1. aluminum antimonide, (110)-oriented slab, slab thickness of about 9 Å: HSE06@PBE computed electronic band gap 1.25 eV
2. Ga3SbAs2 (P3m1), (11-20) surface, 8.4 Å film: GGA-PBE surface formation energy 0.46 J/m2
3. (0 0 1)-oriented Pd1 Pt1 Te4 surface (P2$_1$/c), d$_{slab}$ = 6.6 Å: GGA-PBEsol computed electronic band gap 0.21 eV
4. (0 1 0)-oriented B27 titanium monosilicide surface, d$_{slab}$ = 9.1 Å: DFT-LDA (remark: doubtful: it includes the strain energy of another functional's geometry) surface formation energy 2.34 J/m2
5. (0 1 0)-oriented Cd1 Hg1 Te3 Zn1 surface (Imm2), d$_{slab}$ = 6.9 Å: HSE06@PBE computed electronic band gap 1.82 eV
6. Ge1 Si1 Ti2 Y2 (P4mm), neutral antisite titanium on the yttrium sublattice (TiY) (next to 1 Ge, 4 Si and 4 Ti), supercell size: 24 atoms: GGA-PBE near-Fermi-level density of states (DOS, window half-width ≈ 0.4 eV) 0.981 states/eV per atom
7. rock-salt InN (Fm-3m), (110) surface, 6.6 Å film: DFT-LDA (remark: doubtful: it includes the strain energy of another functional's geometry) surface formation energy 1.75 J/m2
8. (1 0 1)-oriented Li4 O4 W1 surface (I4/m), d$_{slab}$ = 11.6 Å: GGA-PBEsol average nearest-neighbor distance 1.908 Å, separation of the film's two opposite outermost atomic planes 10.73 Å, minimum nearest-neighbour distance 1.866 Å
9. NaMnP (P4/nmm), (100) surface, 9.4 Å film: GGA-PBE WF 3.15 eV
10. Hf4 S5 Se3 (Cm), two-dimensional crystal, 1-layer-thick film: HSE06@PBE ionization potential (IP) 6.41 eV
11. Se2 Ta1 Te2 W1 (P3m1), chlorine at the selenium position (ClSe) (next to 3 W), 1-in-8 replacement: DFT-LDA (remark: doubtful: it includes the strain energy of another functional's geometry) substitution energy 0.15 eV
12. PbSnSSe (R3m), (11-20) surface, 4.3 Å film: GGA-PBE surface formation energy 0.13 J/m2
13. C49 titanium disilicide: GGA-PBE near-Fermi-level density of states (DOS, window half-width ≈ 0.2 eV) 0.256 states/eV per atom
14. La1 Nb2 O8 Y1 (C2), molybdenum at the niobium position (MoNb) (site 2 of 2), 1-in-4 replacement: PBE0@PBE computed maximum bandgap in the neighbourhood of the Fermi energy 2.760 eV, computed electronic gap between occupied and empty levels 2.402 eV, total spin magnetic moment of the cell 1 μ_B, highest spin magnetic moment among all atomic sites 0.724 μ_B
15. Mg1 O8 Zn7 (Fm-3m): GGA-PBEsol formation energy referenced to the Fm-3m phases of ZnO and MgO -2.249 meV per atom
16. InAl2N3 (Cm): PET-OMat-S+D3(BJ) (machine-learned potential) average volume per atom 12.0 A^3/atom
17. In2AlAsSb2 (P3m1), (11-20) surface, 4.5 Å film: r²SCAN ionization potential (IP) 5.30 eV
18. (0 1 0)-oriented S2 Se1 Te1 Zn4 surface (Cm), d$_{slab}$ = 6.1 Å: GGA-PBE E$_{vac}$ − E$_{CBM}$ 3.65 eV
19. (1 0 0)-oriented monoclinic gallia surface, d$_{slab}$ = 17.9 Å: PBE0@PBE ionization potential (IP) 8.78 eV
20. Si5C3Ge2 (Cm), P substituting for Si (site 5 of 5), 1 in 15: r2SCAN+D3(BJ) (remark: doubtful: it includes the strain energy of another functional's geometry) substitution energy 0.32 eV
21. ZrN (P-3m1), S substituting for N, 1 in 18: MACE-MPA-0 (machine-learned potential) substitution energy 1.13 eV
22. (11-20)-oriented Ge2 Si1 Sn1 surface (R3m), 6.3 Å layer with hydrogen surface passivation: LAK ionization potential (IP) 4.93 eV
23. NiCuAl (P3m1), (11-20) surface, 6.7 Å film: GGA-PBE (remark: doubtful: it includes the strain energy of another functional's geometry) surface formation energy 1.82 J/m2
24. Hf1 O3 Te1 Zr1 (Pmm2), two-dimensional crystal, 2 layers thick: HSE06@PBE computed direct band gap 1.665 eV
25. (0001)-oriented trigonal tellurium surface, d$_{slab}$ = 17.9 Å: r²SCAN average nearest-neighbor distance 2.765 Å, separation of the film's two opposite outermost atomic planes 15.05 Å, minimum nearest-neighbour distance 2.673 Å
26. AlIn2GaO6 (R3): GGA-PBEsol average ε$_∞$ 4.445, polarization-averaged long-wavelength refractive index 2.108, n$_e$ − n$_o$ -0.062
27. (1 0 1)-oriented dinickel boride surface (I4/mcm), d$_{slab}$ = 6.5 Å: DFT-LDA WF 4.88 eV
28. O6 Pb1 Sn1 Ti2 (P4mm): GGA-PBEsol computed maximum bandgap in the neighbourhood of the Fermi energy 0.804 eV, computed electronic gap between occupied and empty levels 0.804 eV
29. Mo1 Se4 Sn1 (P-6m2), iodine at the selenium position (ISe) (next to 3 Mo), 1-in-16 replacement: PBE+D3(BJ) near-Fermi-level density of states (DOS, window half-width ≈ 0.4 eV) 0.377 states/eV per atom
30. boron phosphide (Imm2), biaxially strained by -1.2% in the (110) plane: GGA-PBEsol a-axis length 3.159 Å, b lattice parameter 3.209 Å, lattice constant c 4.467 Å
31. gallium(III) phosphide: GW (G₀W₀@PBEsol) computed electronic band gap 1.97 eV; vs experiment: band gap 2.26 eV (cubic, 300 K)
32. germanium(IV) sulfide (P4$_2$/nmc), two-dimensional crystal, 2 layers thick: DFT-LDA ionization potential (IP) 5.77 eV